Compound	Symmetry	System	Functional	Remark	Result
Cd3Zn5O8	P3m1	-	HSE03	-	calculated bandgap 1.1 eV
C5Sb4	R3c	-	r²SCAN+D3(BJ)	-	lowest optical phonon frequency at Γ (imaginary shown as negative) -353.9 cm-1
In2Al2P3As	R3m	+2% uniaxial strain parallel to [0001]	PBEsol	doubtful	⟨ε_∞⟩ 10.27; orientationally averaged refractive index in the long-wavelength limit 3.205
Ba2AuIn3	Cm	+1.5% biaxial strain in the (001) plane	CHGNet 0.3.0 (machine-learned potential)	-	strain-induced change in total energy 1.068 meV atom⁻¹; average in-plane normal stress (+ tensile, − compressive) 0.360 GPa
Ga2AlB2P5	R3m	-	HSE06	-	effective mass of electrons 0.36 m₀
Zr2Al	I4/mcm	ε = +4.5% along [100], all other strain components zero	PBEsol	without LO-TO splitting	highest optical phonon frequency at Γ 376 cm-1
RaGa2H6	R3m	-	PBEsol	doubtful	effective mass of electrons 0.45 m₀
MgHg3Te4	Amm2	-	PBEsol	-	lowest optical phonon frequency at Γ (imaginary shown as negative) 16.97 cm-1
LaAuN	P4/nmm	-	PET-MAD-S 1.6 (machine-learned potential)	-	lowest optical phonon frequency at Γ (imaginary shown as negative) 71.14 cm-1
antiperovskite Ni3ZnC	-	-0.8% (001) biaxial strain	HSE06	-	lowest optical phonon frequency at Γ (imaginary shown as negative) 149.3 cm-1
AuAgZnIn	F-43m	-	HSE12	without LO-TO splitting	highest optical phonon frequency at Γ 134 cm-1
GaAlN2	P4/mmm	under an applied pressure of 3 GPa	HSE06	-	volume 9 Å³/atom
Ga2SiTe	I-42d	-	HSE06	-	calculated minimum direct band gap 1.600 eV
Cu2Ga2SO3	Cm	-	PBEsol	without LO-TO splitting	highest optical phonon frequency at Γ 606 cm-1
Sr2NiAuP2	P-6m2	-	MGGAC	-	density of states within about 0.2 eV of the Fermi energy 0.275 states/eV per atom
Cd5SnS4Te2	P3m1	at the lattice parameters of Cd5ZnS4Te2	HSE06	-	calculated minimum direct band gap 1.035 eV